Simulation summary

[HSE06] KZnSb(112̄0) slab [P6̄m2, #187], thickness t = 9.0 Å: ionization potential = 3.92 eV